DFT results

When GdFeO3-type lanthanum titanium trioxide is calculated with r²SCAN+U shifted to the HSE06 gap, the computed onset above band gap is 0.18 eV, the onset of direct absorption at 10 per μm is 2.34 eV, the direct absorption at 589 nm is 1.4 per μm and the efficiency of an ideal solar cell 0.5 μm thick by direct absorption is 18.9 %.
We ran r²SCAN+rVV10 shifted to the HSE06 gap on C32H34N4O6 (P-1) and found that its computed onset above band gap is 0.94 eV, its onset of direct absorption at 10 per μm is 3.55 eV, its direct absorption at 589 nm is 0.00 per μm and its efficiency of an ideal solar cell 0.5 μm thick by direct absorption is 3.7 %.